First-principles data

r²SCAN predicts that a free-standing 1.77 nm thick (001) film of NbAs in I41md (12 atomic layers, unlike faces with the top one Nb-terminated, with 8.3 H atoms/nm² adsorbed in an ordered layer on the top face, 300 K, current along the less conductive in-plane <100> axis) (remark: not checked against measurements; magnetic here, unlike the bulk, perhaps spuriously; functionals differ widely on its moments) has a ballistic conductance per width of 4.69 G₀/nm, a ballistic conductance per cross-sectional area of 0.205 ×10¹⁵ S/m², a ratio to the bulk's ballistic conductance per area of 4.07, a ratio to the bulk's conductivity (at the same constant relaxation time) of 2.83, a share of the ballistic conductance in the majority spin channel of 43 % and a ratio to the clean film's ballistic conductance (along the same crystal direction) of 0.895.